With r2SCAN+U, we obtain for Cr3 Mg1 O24 S6 (R3, #146) a magnetisation μ$_{0M}$ of 0.22 T.
Calculations on MnPtHfO6 (P42nm) with r2SCAN+U shifted to the HSE06 gap yield a refractive index perpendicular to the c axis at 589 nm of 2.68 and a refractive index n$_{c}$ at 589 nm of 2.82.
With r2SCAN+rVV10 shifted to the HSE06 gap, we obtain for C$_{12}$H$_{7}$Cl$_{2}$NO$_{6}$ (Pc, #7) a refractive index n for 589 nm light polarised at 32° to the c axis of 1.67, a refractive index at 589 nm for light polarized along b of 1.84 and a refractive index for 589 nm light polarised at an angle of 54° to the a-axis of 2.34.
With DFT (r2SCAN), we obtain for Cu2 Ni3 Zn2 (C2/m, #12) a stiffness coefficient c$_{46}$ of 4.2 GPa.
Calculations on Ba2 N2 Te1 (C2/m, #12) with r2SCAN+rVV10 yield an absolute value of the nuclear quadrupole coupling constant of nitrogen of 0.700 MHz, a highest-frequency N NQR line of 0.547 MHz, an EFG V$_{zz}$ (Te) of 5.58 ×10²¹ V/m² and an EFG asymmetry parameter η at the Te site of 0.15.
With hybrid DFT (HSE06), we obtain for SrZnOS (strontium zinc oxysulfide) (Pca2$_{1}$, #29) a computed minimum direct band gap of 3.50 eV and a computed E$_{g}$^SOC of 3.49 eV.
Calculations on Lu4Zr3O12 (P1) with r2SCAN shifted to the HSE06 gap yield a refractive index at 589 nm in a direction 56° from the b axis of 2.02, a refractive index for 589 nm light polarised at an angle of 20° to the a-axis of 2.05 and a refractive index n for 589 nm light polarised at 35° to the c axis of 2.06.
Calculations on Fr2AgAmCl6 (Fm-3m) with r2SCAN+rVV10 yield a magnetic moment per atom of 0.00 μB per atom.
Calculations on ScCo6P4 (P-6m2) with DFT (r2SCAN) yield a computed band gap of 0.00 eV.
With DFT (r2SCAN), we obtain for Au3 Ni1 Pd4 (I4/mmm, #139) a formation energy of -0.05 eV atom⁻¹.
Calculations on Ag5 Al1 Pd6 (Cmmm, #65) with DFT (r2SCAN) yield an EFG V$_{zz}$ (Al) of 0.43 ×10²¹ V/m², an EFG asymmetry parameter η at the Al site of 0.67, an absolute value of the nuclear quadrupole coupling constant of aluminum of 1.53 MHz and a highest-frequency Al NQR line of 0.428 MHz.
Calculations on C54 titanium digermanide (Fddd, #70) with DFT (r2SCAN) (remark: metallic, and in good metals electrons carry most of the heat) yield an electronic thermal conductivity from the Wiedemann–Franz law at 300 K of 52 W m⁻¹ K⁻¹, a K/G of 1.33, a longitudinal speed of sound of 6.01 km s⁻¹, a shear wave velocity of 3.68 km s⁻¹, a mean sound speed of 4.07 km s⁻¹, a Debye temperature of 482 K and a κ$_{min}$ of 1.2 W m⁻¹ K⁻¹.